| formula | space group | system | functional | remark | result |
|---|---|---|---|---|---|
| zincblende InSb | - | As-for-In substitution | hybrid DFT (HSE06) | an unsure finite-size correction; a charge may not be stable; a lower state may be missing; spin-orbit coupling matters here, and is left out; this method missed its lab check | trap level Et − Ev (1+/2+) 0.03 eV; trap depth Ec − Et (1+/2+) 0.33 eV |
| gaseous NbBr3 | - | name: niobium tribromide | r²SCAN-D4//ωB97X-D3(BJ) | not checked against measurements | vertical ionization energy 7.74 eV; IE_ad 7.61 eV; vertical electron affinity 1.92 eV; adiabatic EA 2.19 eV; negative-ion vertical detachment energy 2.41 eV |
| gas-phase dissociation Al(tBu)3⁺ → Al(tBu)2 + tBu⁺ | - | - | ωB97M-V//ωB97X-D3(BJ) | not checked against measurements | fragmentation energy at 0 K 2.09 eV |
| bare W(110) | - | reaction [C8H19O3P]* + Mo(CO)6 → [C8H19O3P]Mo(CO)5* + CO at a full inhibitor layer of octylphosphonic acid (bound by OctPO3H2 → PC8H18O3* + ½ H2; 5.4 per nm²), 1.48 nm² cell, gas at 10 Pa | transition-state theory on r²SCAN+rVV10 | not checked against measurements; from a constrained structure, not a true saddle; with estimated vibrations | Arrhenius activation energy for reaction from the adsorbed state (250 °C) 6.95 eV; log10 of the prefactor of the reaction from the adsorbed state in s⁻¹ at 250 °C 10.0; log10(k/s⁻¹) from the adsorbed state at 250 °C -56.9; log10 of the reaction probability per impingement at T = 250 °C -69.5 |
| the aqueous equilibrium [LaF4(H2O)3]⁻ ⇌ [LaF4(OH)]²⁻ + 2 H2O + H⁺ | - | - | r²SCAN-D4/SMD//B3LYP-D4 with no outer waters and a literature proton hydration energy | the same calculation in ωB97M-V/SMD missed its lab check; the method's mean absolute error on like measurements is 4.0 log units | acid ionization constant (pK_a) at 25 °C 16.9 |
| NbRh | No. 10 | - | hybrid DFT (HSE06) | not checked against measurements; the lattice has imaginary phonons at 295 K in one or more functionals; this method has a lower state, which isn't used | (ρλ)_xx along a, constant mean free path 7.13 ×10⁻¹⁶ Ω m²; ρλ product (constant mean free path), yy, along b 6.64 ×10⁻¹⁶ Ω m²; ρ·λ along zz, constant mean free path 12.3 ×10⁻¹⁶ Ω m²; ρxz λ in the constant-mean-free-path approximation -0.474 ×10⁻¹⁶ Ω m²; ρλ averaged over directions at constant λ 8.04 ×10⁻¹⁶ Ω m² |
| extra Na atom in H-free amorphous silicon oxycarbide with 9% C | - | charge state +1, EF at midgap, averaged over the lowest-energy site of each cell | r²SCAN+rVV10 on r²SCAN geometries | not checked against measurements; the glass is a bond-switching model | solution energy referenced to bulk Na -1.87 eV; E_sol (ref. free Na atom) -3.00 eV |
| BaRu2Ge2 | No. 70 | r2SCAN-optimized geometry with lattice parameters a < b < c | DFT (r2SCAN) | - | specific Sharvin conductance, (111) plane 0.141 ×10¹⁵ S/m² |
| monoclinic HfO2 | P21/c | N on O's site, charge 0, spin 1/2, on the O site with 3 Hf at a mean 2.08 Å, about C1 symmetry, nucleus: O with 3 Hf at 2.04 to 2.14 Å, 2.8 Å from the atom with the most spin | DD-PBE0 on HSE06 geometries | this charge is never the stable one | ¹⁷O Fermi contact term -8.35 MHz; uniaxial hyperfine constant b of the oxygen-17 nucleus (A∥ = a + 2b) -5.25 MHz; ¹⁷O quadrupole coupling constant -0.67 MHz; net unpaired spin inside the atomic Voronoi polyhedron 0.031 electrons |
| hydroxylated monoclinic ZrO2(-111), with 4.5 bridging OH per nm² | - | reaction Ru(chd)(CO)3 → RuC9H8O3* (in which its C bonds to the surface's O; Ru(chd)(CO)3 = tricarbonyl(1,3-cyclohexadiene)ruthenium), 1.33 nm² cell, gas at 10 Pa | transition-state theory on HSE06-D3(BJ)//r²SCAN+rVV10 | r2SCAN+rVV10 missed its lab check on sticking probabilities; the product can fall back, so it assumes a further step that takes 1 s; with estimated vibrations | log10(r_net / s⁻¹) per site at 150 °C, competing reactions neglected -8.0; log10(r_net / s⁻¹) per site at 250 °C, competing reactions neglected -9.6; log10(r_net / s⁻¹) per site at 350 °C, competing reactions neglected -10.7; log10(r_net / s⁻¹) per site at 450 °C, competing reactions neglected -11.4 |
| As2Se3 (amorphous) | - | reaction As-Se + H2O → As-OH + H-Se of one molecule with one As-Se bond, at one 2.4 Å bond picked as typical, with the attacked As bonded to 3 Se, and the leaving Se to 1 Se and 1 As at an angle of 97° to the bond | r²SCAN on r²SCAN+rVV10 geometries | not checked against measurements; a learned potential made the glass | relative energy ΔE of the reactant complex (free gas + empty glass = 0) -0.34 eV |
| clean Si(001)-2×1 | - | reaction PH3(g) → PH2* + H* (dissociative adsorption; PH2 goes to the Si atom and H to the Sn atom) at the two atoms of one dimer (bare Si and bare Sn), 2.36 nm² cell | r²SCAN+rVV10 | this method missed its lab check on barriers | transition-state energy relative to the adsorbed state 1.12 eV; ETS − E(separated reactants) -0.31 eV; Ea,rev 1.27 eV |
| AlCl3 adsorbed on bare GaSb(110) | - | coverage 0.63 per nm², intact | RPBE-D3//r²SCAN+rVV10 | the same calculation in r2SCAN+rVV10 missed its lab check; counts from the monomer, though the vapour can be largely dimers | adsorption energy (negative if bound) -1.57 eV |
| Al2O3 on Si3N4 (both amorphous) | - | Al atom (bonded to 5 O at 1.77 to 1.93 Å; 1.4 Å into the amorphous Al2O3 from the interface) in a stack | hybrid DFT (HSE06) | one small model of the interface | ground-state Al partial charge from intrinsic atomic orbitals 1.31 e |
| gas-phase reaction cyclo[C(CH2CH3)CH2CH2CH2CH2CH] → cyclo[C(CH2CH3)CHCH2CH2CHCH] + H2 | - | - | optB88-vdW//PBE0-D3(BJ) | not checked against measurements | ΔrH(298 K) 95.2 kJ mol⁻¹ |
| wurtzite ZnO | No. 186 | O vacancy, charge state +2, free-carrier scattering neglected, defect concentration 1 × 10²⁰ cm⁻³ | r²SCAN + T-matrix and Boltzmann transport | this method missed its lab check on dopants that give free carriers; the defect's scattering is probably a little low; a lower structure may have been missed; this charge state may not be the stable one | mean phonon-defect scattering rate τ⁻¹ at a frequency of 1.5 THz 9.8 ns⁻¹; mean phonon-defect scattering rate τ⁻¹ at a frequency of 2 THz 59 ns⁻¹; mean phonon-defect scattering rate τ⁻¹ at a frequency of 3 THz 92 ns⁻¹; mean phonon-defect scattering rate τ⁻¹ at a frequency of 4 THz 70 ns⁻¹ |